First-principles data

| crystal | space group | system | expt. | method | c-axis lattice thermal conductivity at 300 K from the Boltzmann transport equation with HSE06 [W/m·K] |
|---|---|---|---|---|---|
| AlN | F-43m | temperature: 300 | AlN (wurtzite, P63mc): thermal conductivity 180 W/(m K) (ceramic) | DFT-HSE06 | 313.58 |